Calculated properties

RPBE//rev-vdW-DF2 run on CH adsorbed on Ni-terminated δ-Ni2Si(100) (axes b < a < c) (remark: the same calculation in rev-vdW-DF2 missed its lab check) finished: formation energy (against CH4(g) and H2(g)) = 1.99 eV
DFT-PBEsol run on Σ27 (115)[1-10] symmetric tilt grain boundary in L12 Al3Sc (remark: not checked against measurements) finished: work of separation = 2.37 J/m²